First-principles data

crystal & space group & theory & heat of formation [eV atom⁻¹] \\
\hline
tetragonal LaScGa$_2$O$_6$ & I$\bar{4}$2m & PBEsol & -2.63 \\